Computed values

C4P2F12 in No. 2, (1-10) face
functional: r2SCAN+rVV10
surface energy: 0.09 J m-2

Nb5Ga4 in No. 193, (10-12) face
functional: r²SCAN
surface energy: 2.18 J m-2

TcZn8Si7Sb16 in No. 82, (112) face
functional: PBEsol
surface energy: 0.59 J m-2

Ca3PbTe4 in No. 65, (201) face
functional: r2SCAN+rVV10
surface energy: 0.42 J m-2

Ce3Te4 in No. 220, (110) face
functional: r²SCAN
surface energy: 0.58 J m-2

In2AsSe in No. 123, (001) face
functional: r2SCAN+rVV10
surface energy: 0.53 J m-2

Hg4SeS3 in No. 31, (120) face
functional: r2SCAN+rVV10
remark: perhaps lowered by a distortion
surface energy: 0.28 J m-2

Fe7Ga3 in No. 166, (11-20) face
functional: r²SCAN
surface energy: 1.71 J m-2

Hf2RuOs in No. 225, (331) face
functional: r²SCAN
surface energy: 2.89 J m-2

BaSnF4 in P4/nmm, (001) surface
functional: r2SCAN+rVV10
surface energy: 0.16 J m-2

marcasite ruthenium diphosphide, (010) face
functional: r²SCAN
surface energy: 1.72 J m-2

PbSnS2 in No. 26, (112) face
functional: r2SCAN+rVV10
surface energy: 0.46 J m-2